First-principles data

Calculations on NH3 on S's site in free-standing monolayer 2H-WS2 with rev-vdW-DF2 (remark: such values missed their lab check) yield a (2+/+) double donor level above the valence band of -0.66 eV, a (2+/+) double donor level below the conduction band of 2.52 eV and a (+2/+1) charge transition level relative to the vacuum level of -6.59 eV.